When an O atom (bonded to 2 In and 1 Ga; 2.29 Å from the defect) at interstitial H (charge -1; as a hydroxyl; nearest metals In at 2.6 Å, In at 2.7 Å, In at 2.7 Å, Zn at 2.8 Å and Ga at 2.9 Å) in amorphous In-Ga-Zn-O (In:Ga:Zn = 5:1:6) is calculated with DFT (r2SCAN) (remark: such values missed their lab check; a learned potential made the glass; metals trap two of the electrons, and in HSE06 such forms are almost never as stable as charge +1; includes a lasting rearrangement of the glass; the sign means little, as η is near 1), the quadrupole coupling C_Q of ¹⁷O is -5.04 MHz and the field-gradient asymmetry η is 0.98.

We ran LAK on r²SCAN geometries on an O atom (bonded to 3 In; 3.81 Å from the defect) at an O vacancy (charge 0; the missing O was bonded to 2 In and 1 Ga; nearest metals Ga at 1.7 Å, In at 1.9 Å, In at 2.7 Å, In at 3.5 Å and In at 3.6 Å) in InGaZnO4 (amorphous) (remark: such values missed their lab check; a learned potential made the glass) and found that its quadrupole coupling C_Q of ¹⁷O is 4.04 MHz.

We ran HSE06 on r²SCAN geometries on an O atom (bonded to 2 In and 2 Zn; 3.22 Å from the defect) at interstitial H (charge -1; as a hydroxyl; nearest metals Zn at 2.5 Å, Zn at 2.5 Å, Zn at 2.7 Å, In at 2.9 Å and Zn at 3.1 Å) in amorphous In-Zn oxide (In:Zn = 1:2) (remark: such values missed their lab check; a learned potential made the glass; it may ionize in a larger cell; metals trap two of the electrons, and in HSE06 such forms are almost never as stable as charge +1; includes a lasting rearrangement of the glass) and found that its quadrupole coupling C_Q of ¹⁷O is -2.43 MHz.

We ran HSE06 on r²SCAN geometries on an O atom (bonded to 1 In, 1 Ga and 2 Zn at 1.91 to 2.14 Å) in amorphous In-Ga-Zn-O (In:Ga:Zn = 2:2:1) (defect-free, melt-quenched sample 1) (remark: such values missed their lab check; a learned potential made the glass) and found that its quadrupole coupling C_Q of ¹⁷O is 2.13 MHz.

When an O atom (bonded to 2 In and 1 Ga; to 3 In and 1 Ga without the defect; 1.81 Å from the defect) at interstitial H (charge +1; as a hydroxyl; nearest metals Ga at 2.4 Å, In at 2.4 Å, Ga at 2.6 Å, Ga at 2.6 Å and In at 2.8 Å) in amorphous oxide of In and Ga in the atomic ratio 2:1 is calculated with DFT (r2SCAN) (remark: such values missed their lab check; a learned potential made the glass; includes a lasting rearrangement of the glass), the quadrupole coupling C_Q of ¹⁷O is -3.21 MHz and the field-gradient asymmetry η is 0.55.

When an O atom (of a hydroxyl; neighbours Zn at 2.00 Å (which has 4 O), In at 2.28 Å (5 O), In at 2.42 Å (3 O); H at 0.979 Å; 0.98 Å from the defect) at interstitial H (charge -1; as a hydroxyl; nearest metals Zn at 2.5 Å, Zn at 2.6 Å, In at 2.7 Å, In at 2.8 Å and Zn at 2.9 Å) in amorphous In-Ga-Zn-O (In:Ga:Zn = 1:1:4) is calculated with HSE06 on r²SCAN geometries (remark: such values missed their lab check; a learned potential made the glass; it may ionize in a larger cell; metals trap two of the electrons, and in HSE06 such forms are almost never as stable as charge +1), the quadrupole coupling C_Q of ¹⁷O is -5.69 MHz and the field-gradient asymmetry η is 0.22.

We ran LAK on r²SCAN geometries on an O atom (bonded to 2 Ga and 2 Zn; 3.34 Å from the defect) at an O vacancy (charge +2; the missing O was bonded to 1 In, 1 Ga and 2 Zn; nearest metals In at 2.4 Å, Zn at 2.5 Å, Zn at 2.8 Å, Ga at 3.0 Å and Ga at 3.3 Å) in amorphous In-Ga-Zn-O (In:Ga:Zn = 1:3:2) (remark: such values missed their lab check; a learned potential made the glass) and found that its quadrupole coupling C_Q of ¹⁷O is -3.29 MHz.

We ran r²SCAN with semicore states on an O atom (bonded to 3 Ga at 1.84 to 1.90 Å) in Ga2O3 (amorphous) (defect-free, melt-quenched sample 4) (remark: such values missed their lab check; a learned potential made the glass) and found that its quadrupole coupling C_Q of ¹⁷O is 6.18 MHz.

When an O atom (bonded to 2 In, 1 Ga and 1 Zn at 1.89 to 2.35 Å) in amorphous In-Ga-Zn-O (In:Ga:Zn = 2:1:1) (defect-free, melt-quenched sample 6) is calculated with DFT (r2SCAN) (remark: such values missed their lab check; a learned potential made the glass), the quadrupole coupling C_Q of ¹⁷O is -2.89 MHz and the field-gradient asymmetry η is 0.56.

We ran DFT (r2SCAN) on an O atom (bonded to 2 In and 1 Ga at 1.84 to 2.32 Å) in amorphous oxide of In and Ga in the atomic ratio 3:1 (defect-free, melt-quenched sample 2) (remark: such values missed their lab check; a learned potential made the glass) and found that its quadrupole coupling C_Q of ¹⁷O is 4.41 MHz and its field-gradient asymmetry η is 0.51.

When an O atom (bonded to 1 In, 2 Ga and 1 Zn; 3.98 Å from the defect) at interstitial H (charge +1; as a hydroxyl; nearest metals Zn at 2.6 Å, In at 2.6 Å, In at 2.8 Å, Zn at 2.8 Å and Ga at 3.0 Å) in amorphous In-Ga-Zn-O (In:Ga:Zn = 1:1:2) is calculated with LAK on r²SCAN geometries (remark: such values missed their lab check; a learned potential made the glass), the quadrupole coupling C_Q of ¹⁷O is -3.57 MHz.

We ran HSE06 on r²SCAN geometries on an O atom (bonded to 2 Ga and 1 Zn at 1.84 to 1.98 Å) in amorphous oxide of Ga and Zn in the atomic ratio 2:1 (defect-free, melt-quenched sample 2) (remark: such values missed their lab check; a learned potential made the glass) and found that its quadrupole coupling C_Q of ¹⁷O is 6.13 MHz.

We ran DFT (r2SCAN) on an O atom (neighbours Zn at 2.03 Å (which has 4 O), In at 2.12 Å (6 O), In at 2.14 Å (5 O), Zn at 2.23 Å (4 O); 3.64 Å from the defect) at an O vacancy holding two H (charge 0; as two H on metals; the missing O was bonded to 2 In, 1 Ga and 1 Zn; nearest metals In at 2.1 Å, In at 2.1 Å, Ga at 2.3 Å, Zn at 2.8 Å and Ga at 3.3 Å) in amorphous In-Ga-Zn-O (In:Ga:Zn = 3:1:2) (remark: such values missed their lab check; a learned potential made the glass; includes a lasting rearrangement of the glass) and found that its quadrupole coupling C_Q of ¹⁷O is 2.55 MHz and its field-gradient asymmetry η is 0.52.

When an O atom (bonded to 1 In, 1 Ga and 2 Zn at 1.93 to 2.11 Å) in amorphous In-Ga-Zn-O (In:Ga:Zn = 1:2:1) (defect-free, melt-quenched sample 2) is calculated with DFT (r2SCAN) (remark: such values missed their lab check; a learned potential made the glass), the quadrupole coupling C_Q of ¹⁷O is -2.18 MHz and the field-gradient asymmetry η is 0.38.

We ran r²SCAN with semicore states on an O atom (bonded to 4 Zn at 1.90 to 2.06 Å) in amorphous oxide of In and Zn in the atomic ratio 1:3 (defect-free, melt-quenched sample 2) (remark: such values missed their lab check; a learned potential made the glass) and found that its quadrupole coupling C_Q of ¹⁷O is 1.49 MHz.

We ran LAK on r²SCAN geometries on an O atom (bonded to 2 In and 2 Zn; 3.21 Å from the defect) (the lower in coupling of 2 such) at an O vacancy holding one H (charge +1; as H on metal; the missing O was bonded to 3 In and 1 Zn; nearest metals Zn at 1.8 Å, In at 2.2 Å, In at 2.3 Å, In at 2.5 Å and In at 3.6 Å) in amorphous In-Ga-Zn-O (In:Ga:Zn = 5:1:3) (remark: such values missed their lab check; a learned potential made the glass) and found that its quadrupole coupling C_Q of ¹⁷O is 2.95 MHz.

When an O atom (bonded to 1 In and 3 Zn; 3.60 Å from the defect) at an O vacancy holding one H (charge -1; as H on metal; the missing O was bonded to 1 In and 3 Zn; nearest metals Zn at 1.8 Å, Zn at 2.2 Å, In at 2.3 Å, Zn at 2.5 Å and Zn at 3.1 Å) in amorphous oxide of In and Zn in the atomic ratio 1:5 is calculated with DFT (r2SCAN) (remark: such values missed their lab check; a learned potential made the glass; it may ionize in a larger cell; metals trap two of the electrons, and in HSE06 such forms are almost never as stable as charge +1), the quadrupole coupling C_Q of ¹⁷O is -2.53 MHz and the field-gradient asymmetry η is 0.26.

When an O atom (bonded to 1 In, 1 Ga and 2 Zn; to 1 In, 1 Ga and 1 Zn without the defect; 3.38 Å from the defect) at interstitial H (charge -1; as H on metal; nearest metals Zn at 1.7 Å, In at 1.9 Å, Zn at 2.8 Å, Zn at 2.9 Å and Zn at 3.2 Å) in amorphous In-Ga-Zn oxide (In:Ga:Zn = 1:3:6) is calculated with LAK on r²SCAN geometries (remark: such values missed their lab check; a learned potential made the glass; usually not the lowest form at this charge; the sign means little, as η is near 1), the quadrupole coupling C_Q of ¹⁷O is -1.87 MHz.

When an O atom (bonded to 4 Zn; 3.20 Å from the defect) at interstitial H (charge -1; as H on metal; nearest metals Zn at 1.6 Å, Zn at 1.7 Å, Zn at 2.2 Å, Zn at 2.8 Å and Zn at 3.2 Å) in amorphous oxide of Ga and Zn in the atomic ratio 1:5 is calculated with DFT (r2SCAN) (remark: such values missed their lab check; a learned potential made the glass; usually not the lowest form at this charge; includes a lasting rearrangement of the glass), the quadrupole coupling C_Q of ¹⁷O is 1.46 MHz and the field-gradient asymmetry η is 0.87.

When an O atom (bonded to 2 In and 2 Ga; 3.68 Å from the defect) at an O vacancy (charge +2; the missing O was bonded to 2 In and 1 Ga; nearest metals Ga at 2.1 Å, In at 2.4 Å, In at 2.7 Å, Ga at 3.0 Å and Ga at 3.4 Å) in amorphous oxide of In and Ga in the atomic ratio 1:2 is calculated with LAK on r²SCAN geometries (remark: such values missed their lab check; a learned potential made the glass), the quadrupole coupling C_Q of ¹⁷O is 2.50 MHz.

We ran HSE06 on r²SCAN geometries on an O atom (bonded to 3 In; 3.50 Å from the defect) at an O vacancy (charge 0; the missing O was bonded to 2 In and 1 Ga; nearest metals In at 1.6 Å, In at 1.8 Å, Ga at 2.8 Å, In at 3.2 Å and In at 3.9 Å) in amorphous In-Ga-Zn-O (In:Ga:Zn = 4:1:1) (remark: such values missed their lab check; a learned potential made the glass; includes a lasting rearrangement of the glass) and found that its quadrupole coupling C_Q of ¹⁷O is 5.93 MHz.

When an O atom (bonded to 3 In and 1 Zn at 2.03 to 2.27 Å) in amorphous In-Ga-Zn-O (In:Ga:Zn = 3:1:1) (defect-free, melt-quenched sample 3) is calculated with r²SCAN with semicore states (remark: such values missed their lab check; a learned potential made the glass), the quadrupole coupling C_Q of ¹⁷O is 3.26 MHz.

We ran HSE06 on r²SCAN geometries on an O atom (bonded to 2 In and 2 Zn at 1.97 to 2.18 Å) in amorphous In-Zn oxide (In:Zn = 1:1) (defect-free, quenched sample 1) (remark: such values missed their lab check; a learned potential made the glass) and found that its quadrupole coupling C_Q of ¹⁷O is -1.30 MHz.

We ran LAK on r²SCAN geometries on an O atom (bonded to 3 In; 2.89 Å from the defect) at interstitial H (charge +1; as a hydroxyl; nearest metals Zn at 2.4 Å, In at 2.4 Å, In at 2.7 Å, In at 2.8 Å and In at 3.0 Å) in amorphous In-Ga-Zn-O (In:Ga:Zn = 4:2:3) (remark: such values missed their lab check; a learned potential made the glass) and found that its quadrupole coupling C_Q of ¹⁷O is 3.58 MHz.

We ran DFT (r2SCAN) on an O atom (bonded to 3 In and 1 Zn; 3.84 Å from the defect) at interstitial H (charge -1; as a hydroxyl; nearest metals Zn at 2.5 Å, In at 2.6 Å, In at 2.8 Å, In at 2.9 Å and In at 2.9 Å) in amorphous oxide of In and Zn in the atomic ratio 5:1 (remark: such values missed their lab check; a learned potential made the glass; it may ionize in a larger cell; metals trap two of the electrons, and in HSE06 such forms are almost never as stable as charge +1; includes a lasting rearrangement of the glass) and found that its quadrupole coupling C_Q of ¹⁷O is -1.78 MHz and its field-gradient asymmetry η is 0.42.

When an O atom (bonded to 4 Ga; 2.78 Å from the defect) at an O vacancy (charge 0; the missing O was bonded to 3 Ga; nearest metals Ga at 1.6 Å, Ga at 1.7 Å, Ga at 2.4 Å, Ga at 2.8 Å and Ga at 3.2 Å) in amorphous In-Ga-Zn oxide (In:Ga:Zn = 1:4:1) is calculated with HSE06 on r²SCAN geometries (remark: such values missed their lab check; a learned potential made the glass), the quadrupole coupling C_Q of ¹⁷O is -2.62 MHz.

We ran DFT (r2SCAN) on an O atom (bonded to 4 In at 2.06 to 2.40 Å) in In2O3 (amorphous) (defect-free, melt-quenched sample 2) (remark: such values missed their lab check; a learned potential made the glass) and found that its quadrupole coupling C_Q of ¹⁷O is -2.25 MHz and its field-gradient asymmetry η is 0.52.

When an O atom (bonded to 2 In and 2 Ga at 1.89 to 2.15 Å) in amorphous oxide of In and Ga in the atomic ratio 1:1 (defect-free, melt-quenched sample 2) is calculated with HSE06 on r²SCAN geometries (remark: such values missed their lab check; a learned potential made the glass), the quadrupole coupling C_Q of ¹⁷O is 1.33 MHz.

We ran DFT (r2SCAN) on an O atom (bonded to 3 In and 1 Ga; 2.97 Å from the defect) at interstitial H (charge -1; as a hydroxyl; nearest metals Zn at 2.4 Å, In at 2.5 Å, Zn at 2.7 Å, Zn at 2.7 Å and In at 2.9 Å) in amorphous In-Ga-Zn oxide (In:Ga:Zn = 2:1:2) (remark: such values missed their lab check; a learned potential made the glass; metals trap two of the electrons, and in HSE06 such forms are almost never as stable as charge +1; includes a lasting rearrangement of the glass) and found that its quadrupole coupling C_Q of ¹⁷O is 3.36 MHz and its field-gradient asymmetry η is 0.43.

We ran HSE06 on r²SCAN geometries on an O atom (bonded to 3 Ga; 3.00 Å from the defect) at interstitial H (charge +1; as a hydroxyl; nearest metals Ga at 2.4 Å, Ga at 2.5 Å, In at 2.7 Å, Ga at 2.8 Å and Ga at 3.0 Å) in amorphous oxide of In and Ga in the atomic ratio 1:5 (remark: such values missed their lab check; a learned potential made the glass) and found that its quadrupole coupling C_Q of ¹⁷O is 5.52 MHz.

When an O atom (bonded to 4 In; to 3 In without the defect; 3.55 Å from the defect) at an O vacancy holding one H (charge +1; as H on metal; the missing O was bonded to 3 In; nearest metals In at 2.1 Å, In at 2.3 Å, In at 2.4 Å, In at 2.9 Å and Zn at 3.2 Å) in amorphous In-Ga-Zn oxide (In:Ga:Zn = 10:1:1) is calculated with LAK on r²SCAN geometries (remark: such values missed their lab check; a learned potential made the glass), the quadrupole coupling C_Q of ¹⁷O is 3.15 MHz.